Calculated properties

We ran LAK on a neutral Ti vacancy (site 1 of 2) in ZrTi3Si8 (Cm) (24-atom cell, from the pure elements) (remark: doubtful: it includes the strain energy of another functional's geometry) and found that its formation energy is 3.59 eV.
When a neutral missing S atom in NbMoS2Se2 (#187) (24-atom cell, from the pure elements) is calculated with rev-vdW-DF2 (remark: doubtful: it includes the strain energy of another functional's geometry), the formation energy is 2.96 eV.
When neutral B on the P site (3-fold site) in InBP2 (#156) (36-atom cell, from the pure elements) is calculated with r2SCAN, the formation energy is 1.99 eV.
When a neutral missing N atom (site 2 of 8) in In4Ga3AlN8 (#8) (32-atom cell, from the pure elements) is calculated with r2SCAN (remark: doubtful: it includes the strain energy of another functional's geometry), the formation energy is 1.52 eV.